Simulation summary

With GGA-PBEsol, we obtain for CuTaO3 (R-3c) a shear modulus (Hill average) of 55.25 GPa, a Young's modulus (Hill average) of 153.8 GPa, an elastic constant C11 of 364.4 GPa, an elastic constant C12 of 204.1 GPa and an elastic constant C13 of 181.7 GPa. With r2SCAN meta-GGA, we obtain for IrNiCuAl (#216) a density of states within about 0.2 eV of the Fermi level of 0.432 states/eV per atom and a mean Fermi velocity of 4.718 10⁵ m/s. With MS2, we obtain for PbCdSnS3 (#156) (-0.75% (0001) biaxial strain) a volume of 23.3 Å³/atom. Calculations on PdAuIn2 (P-3m1) (+3% biaxial strain in the (0001) plane, other dimensions held) with PET-OMat-S (machine-learned potential) yield a lowest optical phonon at the zone centre (negative if imaginary) of 64.79 cm⁻¹.